{"compound": "Mo(PF3)6* → Mo(PF3)5* + PF3* on Mo(110) precovered with 4.6 H atoms/nm²", "system": "simulation cell of 1.75 nm² in the surface plane", "method": "RPBE//rev-vdW-DF2", "remark": "only an estimate, as no saddle converged; it binds differently on the clean surface; the clean surface's value is doubtful", "energy of the transition state less that on the clean surface, both relative to the gas [eV]": -1.35}
{"compound": "bare (110) surface of NiAl", "system": "ordered monolayer of the amine C6H7N (R-NH2 → RNH2*, R = phenyl), coverage 4.33 molecules nm⁻², 2 per surface cell", "method": "rev-vdW-DF2", "remark": "not checked against measurements", "reaction energy per molecule (from the uncoated surface and the gas, negative if favourable) [eV]": -0.90, "reaction energy per area (from the uncoated surface and the gas, negative if favourable) [eV/nm²]": -3.9, "work function of the uncoated surface [eV]": 4.92}